DFT results

aqueous reaction with reactants CH₃C(O)OOH and Si₂H₆ and products CH₃COOH and SiH₃(OSiH₃), 1 M undissociated species in pure water, implicit solvent only
functional: DLPNO-CCSD(T)/CBS//B3LYP-D4 plus ωB97M-V/SMD solvation
remark: checked against only a few measurements
reaction free energy at 25 °C: -512.7 kJ/mol

Mo substituting for Si at the coincidence interface of tetragonal MoSi2(110) with Si-terminated 3C-SiC(111), most stable configuration, interfacial area of 0.71 nm² per antisite, 4:9 surface-cell matching, rotated 0.1°, strains of -2% and -2.3% applied to SiC
functional: DFT-r2SCAN
remark: an idealized interface, with no sites tried inside the SiC
minimum Mo-C distance from the antisite atom: 2.31 Å
minimum Mo-Si distance from the antisite atom: 2.52 Å
nearest-neighbor Mo-Mo separation around the Mo antisite: 2.66 Å
Bader atomic charge, Mo antisite atom: 0.48 e
Hirshfeld local moment of the Mo antisite: 0.00 μB
site volume of the Mo antisite atom by Voronoi analysis: 14.2 Å³

a-InGaZnO₄ at a low density of 4.75 g/cm³, Ga atom (bonded to 4 O; 3.61 Å from the defect) at interstitial H (charge -1; as H on metal; nearest metals In at 1.8 Å, Ga at 2.8 Å, In at 3.1 Å, In at 3.1 Å and Zn at 3.2 Å)
functional: LAK on r²SCAN geometries
remark: such values missed their lab check; a learned potential made the glass; usually not the lowest form at this charge
⁷¹Ga quadrupole coupling constant (C_Q): 4.4 MHz

amorphous oxide with a metal composition of In:Ga:Zn = 2:1:1, In atom (with a share of the trapped electrons; neighbours O at 2.08, 2.19, 2.29, 2.49 and 2.51 Å; nearest metal Ga at 2.62 Å; 2.97 Å from the defect) at interstitial H (charge -1; as a hydroxyl; nearest metals In at 2.8 Å, In at 2.8 Å, In at 2.9 Å, In at 3.0 Å and In at 3.1 Å)
functional: LAK ΔSCF on r²SCAN geometries
remark: not checked against measurements; a learned potential made the glass; it may ionize in a larger cell; metals trap two of the electrons, and in HSE06 such forms are almost never as stable as charge +1; includes a lasting rearrangement of the glass; without the cell's charged background, about 0.2 eV higher per unit of positive charge
In 3d chemical shift in binding energy, referenced to the average of all In sites in the defect-free film: -0.49 eV

substitutional Si on the W site in amorphous W₂N, averaged over the different sites
functional: DFT-r2SCAN
remark: a learned potential made the glass
atoms-in-molecules (AIM) charge on Si: -0.26 e
Bader volume of Si: 14.1 Å³
on-site magnetic moment of Si: 0.0 μB
distance between Si and the closest atom: 2.35 Å

aqueous cleavage of the Si-O bond of Si(OH)3-OH by F⁻ with NH4⁺, associative mechanism, 3 additional explicit waters, preformed etchant complex at 1 mol/L
functional: PBE0-D3(BJ)/SMD//B3LYP-D4
remark: this method missed its lab check
free energy of the pre-reaction complex with respect to the isolated reactants at 25 °C: 6.8 kJ/mol
G_rel of the 1st TS (forming Si–F bond, 25 °C, zero at separated reactants): 45.9 kJ/mol
G_rel of the intermediate (adduct, 25 °C, separated reactants as reference): 27.2 kJ/mol
G_rel of transition state 2 (H transfer and Si–O bond rupture, 25 °C, zero at the isolated reactants): 56.9 kJ/mol
Gibbs free energy of the product complex relative to the separated reactants at 25 °C: 20.3 kJ/mol

an extra Cu atom in amorphous Ta4N5, relaxed from the largest voids, mean over sites
functional: DFT-r2SCAN
remark: not checked against measurements; a learned potential made the glass; the glass settled further at some sites
E_sol vs. bulk Cu: 0.99 eV

SiO₂(101) surface (α-cristobalite) bearing 4.9 OH/nm² as single silanols, reaction O-SiMe2(NMe2)* + H2O → O-SiMe(NMe2)(OH)* + CH4 (co-reactant's ligand exchange; following O-H* + SiMe2(NMe2)2 → O-SiMe2(NMe2)* + HNMe2; the grafted Si is bonded to one O of the surface), 1.63 nm² simulation cell
functional: transition-state theory on r²SCAN+rVV10
remark: this method missed its lab check on barriers; a higher saddle may lie on the way
log10 k (s⁻¹) for barrier crossing from the adsorbed state, 300 °C: -7.3
log10 k (s⁻¹) for barrier crossing from the adsorbed state, 400 °C: -4.3

TaI adsorbed on N-terminated ε-TaN(10-11)
functional: rev-vdW-DF2
shortest Ta–N bond length between adsorbate and surface: 1.99 Å
nearest-neighbour distance from adsorbate Ta to surface Ta: 2.82 Å
r(Ta–I) within the adsorbate: 2.67 Å

a-SiO₂ with OH:Si = 1:6 (Si₃₆O₇₅H₆ cell), reaction Si-OH + H2 → Si-H + H2O of one molecule with one Si-OH bond, at one 1.6 Å bond picked for a low product, with the attacked Si bonded to 4 O, and the leaving O to 1 H and 1 Si at an angle of 118° to the bond, with the molecule beside it, before it reacts
functional: r²SCAN+rVV10
remark: the glass is a bond-switching model
q_Bader(attacked Si): 3.27 e
atoms-in-molecules (AIM) net charge of the leaving oxygen: -1.47 e
net atomic charge of the molecule's attacking H from Bader analysis: 0.00 e
Bader charge on the transferred H atom: 0.00 e

gas-phase silylation Cu(Me-amd) + SiH4 → Cu(SiH3) + HMe-amd, HMe-amd: N,N'-dimethylacetamidine, Me-amd: N,N'-dimethylacetamidinate
functional: r²SCAN-D4//ωB97X-D3(BJ)
remark: not checked against measurements
reaction enthalpy ΔHr (298 K): -19.0 kJ/mol

the aqueous equilibrium [ZrF(OH)3(H2O)2] ⇌ [ZrF(OH)4(H2O)]⁻ + H⁺
functional: r²SCAN-D4/SMD//B3LYP-D4 with no outer waters and a literature proton hydration energy
remark: the same calculation in ωB97M-V/SMD missed its lab check; the method's mean absolute error on like measurements is 4.0 log units
negative base-10 logarithm of the acid dissociation constant at 25 °C: 9.3

zircon-type HfSiO₄, N-on-O substitution (NO), charge +2, spin 1/2, about C1 symmetry, nucleus: Si with 3 O at 1.59 to 1.60 Å and 1 N at 1.84 Å, 1.84 Å from the atom with the most spin
functional: PBEsol on HSE06 geometries
remark: a lower, rearranged state exists; the isotropic part lacks core polarization
²⁹Si Fermi contact term: 19.4 MHz
anisotropic part b of the silicon-29 hyperfine interaction (where A∥ = a + 2b): 0.15 MHz

cubic W [Im3̄m], unsupported 0.67-nm-thick nanosheet with (110) faces, made, thickness: 3 atomic layers, adsorbate: Cl (ordered, top side only), coverage: 7 atoms/nm²
functional: PBEsol on rescaled r²SCAN geometries
remark: this method missed its lab check on elements' work functions
mean work function φ (upper and lower surfaces): 4.65 eV

gas-phase ion-pair dissociation e⁻ + SiF₂(NH₃) → SiF(NH₃)⁺ + F⁻ + e⁻
functional: PBE0-D3(BJ)//ωB97X-D3(BJ)
remark: not checked against measurements
thermochemical threshold at 0 K: 9.11 eV

gaseous HO2⁺, triplet, cation of: hydroperoxyl radical
functional: ωB97X-D3(BJ)
harmonic wave number ν̃ of vibration 1 of 3 in order of increasing energy: 1079 1/cm
harmonic wave number ν̃ of vibration 2 of 3 in order of increasing energy: 1537 1/cm
harmonic wave number ν̃ of vibration 3 of 3 in order of increasing energy: 3199 1/cm

gas-phase cleavage of Si(NCO)₂⁺ into Si(NCO) and NCO with charge retention on NCO
functional: ωB97M-V//ωB97X-D3(BJ)
remark: not checked against measurements
dissociation energy at 0 K: 7.30 eV

alpha-Al, interstitial B diffusion, path: the lowest for long-range travel
functional: DFT-PBEsol
E_mig: 0.88 eV

bcc Mo(100) with a thin TaN capping layer made by melt-quenching, layer atom density 44 per nm², sample mean (N = 2), simulation cell area 159 Å²
functional: LAK + Boltzmann transport
remark: the same calculation in r2SCAN missed its lab check; a learned potential made the layer; the bare face reconstructs in this cell
1 - p (0 for a specular surface): 0.706
thickness-normalized surface resistivity contribution, Δρ·t per surface, thick film: 9.49 μΩ cm nm

conversion of [Ca(H₂O)₈]²⁺ to the neutral complex [Ca(HPO₄)(H₂O)₇] in aqueous solution by uptake of HPO₄²⁻ and loss of H₂O, ligand, in any protonation state: phosphate
functional: ωB97M-V/SMD//B3LYP-D4 with 12 explicit outer waters
remark: this method missed its lab check; the method's mean absolute error on like measurements is 1.8 log units
decadic logarithm of the complexation constant at 25 °C: 5.2
ΔrG° at 25 °C: -29.5 kJ/mol

bare AlN(101̄0) surface, Al atom (bonded to 3 C, and to N of the surface) of intact adsorbed AlMe3, areal coverage of 1.08 per square nanometer
functional: PBEsol ΔSCF on r²SCAN+rVV10 geometries
remark: its lab check passed, but had no case like this; its calibration, in a metal, may not carry over; at best metastable, as a reacted form is lower
Al 2p3/2 XPS peak position on a binding-energy scale zeroed at the adsorbate-free surface's vacuum level and calibrated with one measured line: 77.72 eV

aqueous conversion of [Ce(C5H7O2)(OH)(H2O)5]⁺ (dodecahedral, doublet, ligand bound by 2 carbonyl O) to [Ce(C5H7O2)(OH)(H2O)4]⁺ (pentagonal bipyramidal, doublet, ligand bound by 2 carbonyl O), balanced by liquid water; ligand, in any protonation state: acetylacetonate
functional: r²SCAN-D4/SMD//B3LYP-D4 with no outer waters
remark: not checked against measurements; Ce's f orbital was held fixed, which can move it by several kJ/mol
ΔG° at 25 °C: 0.8 kJ/mol

SiOC(CH₃)(CHC(CH₃)(O))* → acac* + Si* on the Ir(111) surface, acac: acetylacetonate
functional: harmonic transition-state theory on RPBE//rev-vdW-DF2
200 °C forward rate constant, log10(k/s⁻¹): 6.8
300 °C forward rate constant, log10(k/s⁻¹): 7.9
400 °C forward rate constant, log10(k/s⁻¹): 8.6
common logarithm of the rate constant of the back reaction in s⁻¹ per site, at 300 °C and unit coverages: 9.2

clean InP(001)-(2×4) in the mixed-dimer model, reaction GaCl3(g) → GaCl2* + Cl* (dissociative adsorption; GaCl2 goes to the P atom and Cl to the In atom) at the two atoms of one dimer (bare In and bare P), 2.77 nm² simulation cell
functional: HSE06-D3(BJ)//r²SCAN+rVV10
remark: not checked against measurements
adsorption energy before reaction (negative if bound): -2.27 eV
reaction energy from separated reactants to product: -1.90 eV